Relaxed structures from a DFT study of a Ga vacancy near the interface of Al2SiO5 on GaN(0001)

They can include metastable forms and reference structures, such as a clean host or a free molecule. Learned potentials proposed many of the starting structures, and made any amorphous part.

A periodic cell (Al60Ga149H8N150O152Si30, charge +3), relaxed in HSE06:
549
Lattice="11.037 11.47 0 -11.92 11.47 0 0.5053 -0.5656 23.5528" pbc="T T T"
N 0.456 1.659 0.037
N 4.964 6.28 0.027
N -10.484 10.132 0.045
N -8.333 12.389 0.041
N 3.145 12.393 0.045
N 2.688 3.963 0.105
N -3.411 5.553 0.088
N -1.202 7.85 0.075
N -4.245 8.599 0.067
N 7.239 8.597 0.086
N 0.993 10.138 0.062
N -2.101 10.87 0.099
N 9.381 10.866 0.086
N 0.02 13.134 0.083
N 2.248 15.431 0.102
N -3.852 17.019 0.119
N -1.641 19.311 0.078
Ga 3.632 7.543 0.543
Ga -3.465 12.188 0.509
Ga 8.019 12.193 0.492
Ga -6.538 12.954 0.509
Ga 4.947 12.953 0.496
Ga 7.127 15.201 0.54
Ga 3.199 18.996 0.535
Ga -0.802 3.003 0.621
Ga 1.403 5.294 0.626
Ga -1.608 6.006 0.611
Ga -4.787 6.819 0.633
Ga -5.633 9.827 0.568
Ga 5.852 9.841 0.565
Ga -8.661 10.546 0.584
Ga 2.816 10.559 0.599
Ga -4.353 15.198 0.573
Ga -7.425 15.982 0.605
Ga 4.062 15.98 0.586
Ga 0.977 16.766 0.639
Ga -2.045 17.476 0.628
Ga 0.576 8.336 0.664
Ga -2.544 9.079 0.736
Ga -11.808 11.381 0.708
Ga -0.333 11.378 0.732
Ga -9.69 13.653 0.675
Ga 1.801 13.659 0.699
Ga -1.237 14.472 0.666
Ga -5.229 18.294 0.656
Ga 0.146 19.799 0.655
Ga -2.974 20.552 0.736
N -3.872 3.744 2.51
N -7.853 7.56 2.537
N -5.624 9.878 2.538
N 5.858 9.887 2.537
N -3.441 12.158 2.502
N 8.04 12.162 2.48
N -6.513 12.913 2.503
N 4.964 12.915 2.482
N -0.78 2.985 2.576
N 1.43 5.3 2.582
N -1.645 6.045 2.574
N -4.75 6.81 2.591
N 3.626 7.569 2.563
N 0.566 8.338 2.6
N -8.71 10.612 2.551
N 2.763 10.622 2.568
N -11.811 11.381 2.63
N -9.622 13.658 2.604
N 1.857 13.663 2.626
N -1.224 14.451 2.619
N -4.314 15.21 2.554
N -7.403 15.97 2.603
N 4.075 15.969 2.558
N 0.991 16.765 2.594
N -2.084 17.511 2.591
N -5.189 18.284 2.626
N 0.129 19.801 2.594
N -2.525 9.101 2.655
N -0.338 11.378 2.655
N -2.958 20.572 2.654
Ga 0.532 1.707 3.232
Ga -2.556 2.477 3.157
Ga 2.733 3.991 3.175
Ga -0.333 4.769 3.204
Ga -3.423 5.527 3.175
Ga -6.524 6.287 3.169
Ga 4.952 6.301 3.178
Ga 1.882 7.064 3.223
Ga -1.196 7.817 3.238
Ga -4.315 8.59 3.208
Ga 7.17 8.613 3.199
Ga -7.39 9.337 3.174
Ga 4.093 9.358 3.171
Ga -10.462 10.115 3.223
Ga 1.014 10.115 3.244
Ga -2.118 10.895 3.234
Ga 9.365 10.907 3.214
Ga -5.192 11.645 3.171
Ga 6.286 11.666 3.165
Ga -8.277 12.388 3.179
Ga 3.214 12.4 3.193
Ga -2.996 13.932 3.184
Ga -6.075 14.69 3.167
Ga 5.403 14.701 3.151
Ga 2.319 15.468 3.192
Ga -0.765 16.239 3.224
Ga -3.855 17 3.18
Ga 1.455 18.533 3.229
Ga -1.631 19.289 3.236
Ga 0.099 13.17 3.256
N -2.527 2.483 5.115
N 2.735 3.985 5.146
N -3.408 5.534 5.138
N -6.512 6.294 5.133
N -7.387 9.354 5.149
N -5.174 11.642 5.146
N 6.297 11.66 5.133
N -8.276 12.395 5.144
N 5.413 14.708 5.114
N 0.562 1.709 5.18
N -0.312 4.772 5.155
N 4.973 6.311 5.206
N 1.88 7.068 5.176
N -1.186 7.837 5.193
N -4.301 8.596 5.169
N 7.185 8.619 5.165
N 4.099 9.378 5.15
N -10.466 10.122 5.176
N 1.01 10.12 5.201
N -2.099 10.896 5.188
N 9.388 10.904 5.163
N 3.209 12.41 5.157
N 0.115 13.166 5.209
N -2.977 13.938 5.162
N -6.056 14.694 5.181
N 2.319 15.463 5.156
N -0.761 16.234 5.182
N -3.84 17.007 5.159
N 1.447 18.534 5.179
N -1.634 19.299 5.193
Ga -3.859 3.747 5.747
Ga 4.484 4.495 5.676
Ga 6.783 6.838 5.724
Ga 3.62 7.622 5.745
Ga -6.524 12.875 5.737
Ga -4.266 15.232 5.745
Ga 0.126 -0.074 5.795
Ga 2.328 2.196 5.811
Ga -0.765 2.992 5.775
Ga 1.44 5.284 5.801
Ga -1.64 6.04 5.774
Ga -4.75 6.798 5.76
Ga -7.814 7.567 5.785
Ga 0.575 8.343 5.844
Ga -2.533 9.099 5.795
Ga 8.96 9.121 5.786
Ga -5.631 9.853 5.793
Ga 5.857 9.887 5.795
Ga -8.705 10.616 5.819
Ga 2.772 10.64 5.819
Ga -0.326 11.379 5.829
Ga -3.418 12.157 5.803
Ga 8.064 12.186 5.76
Ga 4.971 12.94 5.764
Ga 1.893 13.686 5.803
Ga -1.201 14.449 5.791
Ga 4.091 15.982 5.758
Ga 1.017 16.745 5.789
Ga -2.07 17.514 5.796
Ga 0.14 19.816 5.812
N 0.138 -0.073 7.75
N -0.73 3.003 7.726
N -3.851 3.751 7.702
N 4.509 4.511 7.706
N 1.481 5.305 7.75
N -1.611 6.047 7.719
N -4.75 6.803 7.719
N -7.811 7.565 7.735
N 3.662 7.599 7.747
N 8.97 9.114 7.746
N 8.08 12.197 7.703
N -6.522 12.916 7.73
N 4.963 12.95 7.714
N 4.084 15.985 7.715
N 1.015 16.746 7.743
N 2.366 2.186 7.775
N 6.766 6.845 7.755
N 0.622 8.347 7.813
N -2.518 9.1 7.759
N -5.629 9.874 7.763
N 5.865 9.878 7.769
N -8.699 10.621 7.796
N 2.778 10.624 7.79
N -0.331 11.372 7.8
N -3.409 12.177 7.77
N 1.887 13.678 7.778
N -1.203 14.451 7.754
N -4.285 15.255 7.791
N -2.087 17.506 7.762
N 0.151 19.826 7.771
Ga 4.984 6.309 7.912
Ga -6.071 14.703 7.979
Ga -2.499 2.512 8.341
Ga -3.391 5.541 8.293
Ga -4.291 8.575 8.345
Ga 9.394 10.929 8.341
Ga 6.311 11.706 8.313
Ga 5.414 14.735 8.348
Ga -1.613 19.305 8.348
Ga 0.568 1.714 8.382
Ga 2.729 3.987 8.439
Ga -0.282 4.781 8.377
Ga -6.513 6.28 8.383
Ga -1.167 7.824 8.362
Ga 7.218 8.643 8.408
Ga -7.396 9.32 8.421
Ga 4.103 9.363 8.439
Ga -10.475 10.144 8.435
Ga -2.104 10.869 8.423
Ga -5.184 11.666 8.358
Ga 3.232 12.407 8.398
Ga 0.117 13.161 8.379
Ga -2.947 13.949 8.372
Ga 2.342 15.476 8.38
Ga -0.734 16.233 8.355
Ga -3.847 17.065 8.397
Ga 1.475 18.529 8.374
Ga 1.936 7.053 8.459
Ga 1.02 10.139 8.473
Ga -8.25 12.38 8.478
N -3.362 5.561 10.217
N 6.314 11.747 10.232
N 0.554 1.708 10.329
N -2.474 2.554 10.297
N 2.696 3.948 10.314
N -0.249 4.806 10.329
N -6.521 6.255 10.342
N -1.113 7.819 10.297
N -4.284 8.549 10.311
N 9.372 10.99 10.277
N -5.176 11.692 10.271
N 0.101 13.145 10.345
N 5.414 14.757 10.299
N -0.716 16.219 10.314
N 1.479 18.52 10.309
N -1.585 19.277 10.292
N 2.056 7.058 10.435
N 7.306 8.717 10.372
N -7.393 9.283 10.391
N 4.119 9.336 10.389
N -10.528 10.15 10.447
N -2.156 10.874 10.411
N 3.241 12.403 10.373
N -2.939 13.995 10.36
N 2.332 15.468 10.353
N -3.844 17.149 10.398
N 1.013 10.171 10.482
N -8.23 12.307 10.465
N -6.239 15.162 10.464
Ga -3.836 3.815 10.846
Ga -5.588 9.805 10.837
Ga 2.344 2.215 10.924
Ga -0.71 3.039 10.949
Ga -1.609 6.047 10.862
Ga -4.734 6.746 10.855
Ga 9.105 9.211 10.936
Ga 5.896 9.969 10.877
Ga 8.047 12.263 10.875
Ga 5.006 12.968 10.925
Ga 1.885 13.674 10.882
N -6.976 15.888 10.86
Ga 1.048 16.768 10.948
Ga -1.97 17.533 10.909
Ga 0.164 19.783 10.925
Ga 0.043 -0.008 11.006
Ga 1.55 5.254 11.023
Ga 0.625 8.321 10.972
Ga -2.509 9.012 10.998
Ga -0.407 11.393 11.039
Ga -3.466 12.195 10.965
Ga -1.116 14.461 10.987
Ga -3.996 15.386 10.996
Ga 4.093 15.975 11.044
Ga -7.818 7.495 11.107
Ga -8.752 10.507 11.109
Ga 2.833 10.642 11.108
Ga 7.137 7.121 11.35
Ga 3.638 7.726 11.361
Ga -6.579 12.235 11.451
O 5.389 7.008 11.856
H -2.33 20.657 12.389
H -2.43 8.619 12.478
O -5.708 10.651 12.506
O -4.669 6.359 12.632
O 5.798 10.438 12.589
O 2.128 1.926 12.74
O -3.877 3.834 12.695
O -1.702 5.695 12.706
O 7.88 12.555 12.745
O 1.816 13.513 12.739
O -2.098 16.902 12.711
O 0.469 19.608 12.729
O 0.86 8.227 12.785
O 10.596 11.83 12.845
O -3.628 12.661 12.816
O 5.037 13.31 12.784
O -4.465 15.402 12.759
O 0.786 16.893 12.849
O -0.392 3.172 12.875
O 1.171 5.495 12.913
O -8.317 10.439 12.901
O 3.192 10.365 12.889
O -0.865 11.841 12.874
O -6.53 13.375 12.879
O -0.76 14.562 12.887
O 3.714 15.628 12.91
O 3.118 18.535 12.885
O 3.709 4.01 13.132
O -4.053 18.557 13.246
O 3.421 7.352 13.261
Al 6.696 13.744 13.396
Al 0.529 1.749 13.526
Al -0.366 4.842 13.494
Al -3.308 5.458 13.497
Al 0.21 13.172 13.524
Al -4.884 13.771 13.483
Al -0.674 16.215 13.505
Al 3.451 13.694 13.587
Al -3.694 16.839 13.553
Al 5.176 7.159 13.664
Al 9.005 11.6 13.746
Al -8.249 13.746 13.687
O 8.039 10.041 13.779
O -3.482 10.167 13.824
Al -2.457 11.689 13.841
Al 1.729 18.097 13.805
Al 2.018 6.601 14.015
Si 6.359 10.035 14
Si -5.159 10.182 13.971
Al -5.192 7.074 14.179
Si 0.459 8.88 14.2
Si -0.017 20.176 14.16
O -5.667 8.703 14.26
O 5.961 8.517 14.381
O -1.08 9.065 14.432
Si -8.771 10.763 14.408
Si 2.832 10.776 14.394
Si 3.838 16.224 14.446
O -1.578 20.019 14.405
Si 4.106 4.646 14.536
O 5.376 5.627 14.467
Al 8.604 8.495 14.457
O -10.3 10.106 14.463
O 1.288 10.227 14.502
O -3.434 7.129 14.551
O 3.063 12.341 14.629
Al -2.736 8.725 14.74
O -8.587 12.331 14.671
O 5.087 17.115 14.82
O -2.801 4.572 14.915
O 0.665 18.935 15.046
O 0.997 7.586 15.134
O -5.544 11.193 15.125
O 6.763 13.794 15.075
O -4.771 13.934 15.14
O 3.703 14.696 15.114
O -3.437 16.321 15.139
O 2.492 16.935 15.1
O 0.698 1.717 15.201
O 6.047 11.061 15.157
O 0.347 13.147 15.191
O -0.815 16.668 15.236
O -0.328 5.286 15.257
O 2.866 5.484 15.274
O 9.216 12.084 15.341
O -7.816 14.669 15.342
O -2.281 12.266 15.411
O 3.539 10.25 15.841
O -8.017 10.258 15.838
Si -1.747 4.811 16.035
O 8.309 8.858 16.127
Si -2.195 16.265 16.091
O -3.013 9.361 16.283
Al -0.381 18.252 16.448
Al 0.003 6.805 16.523
Al 1.097 0.941 16.631
Al 5.187 11.014 16.64
Al 0.693 12.397 16.644
Si -5.254 13.92 16.633
Si 6.329 13.854 16.571
Al -6.345 11.072 16.657
Al 3.362 13.81 16.706
O 4.966 12.92 16.807
O -1.895 14.843 16.834
O -1.431 3.471 16.884
O -10.707 10.675 16.927
Al 9.027 12.537 16.929
O -6.579 12.946 16.894
Al -8.211 13.847 16.912
O -1.801 6.188 16.955
O 0.807 10.672 16.957
Al -2.449 12.798 16.992
O 1.202 15.024 16.989
Al 2.273 16.474 16.98
O -2.154 17.591 17.042
O 1.632 3.491 17.088
Al 2.65 4.987 17.116
O 6.173 15.29 17.224
O 2.34 12.492 17.301
O -5.446 15.361 17.26
O -0.799 19.731 17.255
O -0.368 8.261 17.41
Al -8.856 10.643 17.412
Al 2.674 10.648 17.413
O -9.211 12.48 17.382
O 0.988 17.68 17.415
O 1.384 6.219 17.491
O 7.409 13.019 17.542
Si 8.105 9.501 17.574
O -4.132 13.126 17.568
O -4.802 6.767 17.735
O 6.528 10.039 17.678
O -4.988 10.169 17.743
Al -0.302 14.745 17.73
O 3.554 15.314 17.697
O 3.418 18.052 17.709
Al 0.078 3.25 17.772
O 3.843 6.589 17.773
O 6.667 6.714 17.796
Si -3.372 9.739 17.755
O -0.303 1.36 17.864
O 3.907 3.854 17.922
O -0.645 12.894 17.883
Si -0.066 20.926 17.944
Si 0.389 9.492 18.01
O 8.985 10.961 17.967
Al -3.086 6.756 18.222
O 2.01 9.075 18.223
O -7.297 10.771 18.212
O 4.248 10.776 18.206
O -2.555 11.204 18.174
Al -3.527 18.134 18.248
O 1.546 20.515 18.177
Si -6.188 6.87 18.531
Al 2.377 7.346 18.499
Al 1.953 18.792 18.457
Si 5.283 6.872 18.58
Al 5.102 15.517 18.58
O 8.498 8.383 18.663
O -3.047 8.482 18.715
Al -6.417 15.547 18.687
Al -6.056 10.043 19.22
Al 5.499 10.036 19.203
O -0.25 10.25 19.245
Al 10.221 11.519 19.211
O -0.673 15.592 19.184
O -0.697 21.622 19.222
O -0.226 4.098 19.258
O -2.687 5.352 19.282
O -6.52 8.284 19.276
O 4.981 8.297 19.311
Al -1.211 11.651 19.263
O -3.166 16.729 19.296
Al -4.397 13.192 19.433
Al 7.063 13.18 19.396
O -2.402 2.586 19.547
O -2.774 13.992 19.52
O 4.919 17.017 19.542
O 5.337 5.577 19.627
O 5.703 14.236 19.631
Si -1.792 4.125 19.727
O -5.736 14.276 19.686
Si -2.204 15.547 19.721
O 6.743 11.478 19.902
O -4.819 11.533 19.978
O 2.065 6.986 20.107
O 1.617 18.421 20.062
O -0.849 0.868 20.846
O -1.26 12.37 20.928
O -6.133 10.007 21.078
O 5.373 10.039 21.071
O 1.386 2.566 21.309
O -1.425 3.837 21.349
O 2.313 4.727 21.329
O -2.089 7.325 21.304
O -10.197 11.084 21.303
O 1.297 11.106 21.334
O 0.946 14.04 21.335
O -1.823 15.285 21.338
O 1.871 16.187 21.327
O -2.539 18.764 21.313
O -5.123 7.468 21.352
O 6.352 7.489 21.386
O -8.556 9.032 21.375
O 2.94 9.077 21.39
O -3.452 9.831 21.359
O 8.054 9.822 21.358
O 7.144 13.35 21.362
O -4.284 13.426 21.389
O 4.136 14.046 21.436
Al -2.095 2.136 21.505
Al -5.814 5.847 21.511
O 0.27 6.028 21.488
Si 2.414 6.351 21.534
Al -6.875 8.419 21.536
Al 4.611 8.453 21.54
O 0.241 8.652 21.474
Si -4.73 10.782 21.486
Si 6.785 10.796 21.468
O -7.328 14.081 21.454
Si 5.759 14.363 21.533
O -5.244 15.939 21.548
O 6.228 15.901 21.49
O -0.166 17.486 21.491
Si 1.972 17.815 21.504
O 3.608 18.132 21.506
O -0.214 20.105 21.472
Al 0.426 4.233 21.556
Al 5.655 5.872 21.553
O 4.045 6.692 21.557
Al -2.506 13.604 21.566
Si -5.698 14.396 21.557
Al 0.005 15.699 21.609
Al 0.791 0.978 21.721
Al -3.558 8.121 21.728
Al 7.927 8.118 21.748
Al 3.023 3.201 21.807
Si -9.965 9.583 21.821
Si 1.523 9.6 21.838
Al 0.37 12.458 21.778
Al 2.586 14.665 21.81
Si -0.606 7.325 21.869
Si -1.053 18.778 21.872
H -2.932 4.997 22.622
H -1.589 10.224 22.634
H 9.887 10.214 22.622
H -7.868 11.829 22.575
H 3.595 11.831 22.58
H -3.392 16.464 22.654
N -4.746 11.117 23.265
N 6.746 11.114 23.254
N -2.026 1.924 23.411
N 2.307 6.523 23.397
N 5.863 14.152 23.43
N 1.874 17.987 23.378
N 0.204 4.172 23.514
N -6.003 5.705 23.535
N -6.847 8.73 23.501
N 4.633 8.745 23.515
N -2.463 13.4 23.464
N -5.615 14.158 23.462
N -0.234 15.639 23.546
